Simulation summary

Na₆LaSb₃ (Immm) / strained cells' stresses (r2SCAN) / P-wave modulus M as provided to AMSET: 57 GPa
TlAlO₃ (Pnma), temperature: 300, bands: hse06, carriers: electrons, doping: 19 / strained cells' stresses (r2SCAN) / P-wave modulus M as provided to AMSET: 339 GPa
Cu₃AgSnP₁₀ (R3m), temperature: 600, bands: hse06, carriers: electrons, doping: 19 / strained cells' stresses (r2SCAN) / P-wave modulus M as provided to AMSET: 131 GPa
Mg₆NiO₈ (Fm-3m) / strained cells' stresses (r2SCAN+U) / P-wave modulus M as provided to AMSET: 310 GPa
Ag2InGaTe2Se2 (P1) / strained cells' stresses (r2SCAN) / P-wave modulus M as provided to AMSET: 69 GPa
ordered GaSb₀.₅As₀.₅ (I-42d) / strained cells' stresses (r2SCAN+rVV10) / P-wave modulus M as provided to AMSET: 118 GPa
NaSb5Te8 (P2/m), temperature: 600, bands: hse06, carriers: holes, doping: 19 / strained cells' stresses (r2SCAN+rVV10) / P-wave modulus M as provided to AMSET: 50 GPa
sulvanite-type copper tantalum telluride, temperature: 900, bands: hse06, carriers: electrons, doping: 19 / strained cells' stresses (r2SCAN+rVV10) / P-wave modulus M as provided to AMSET: 72 GPa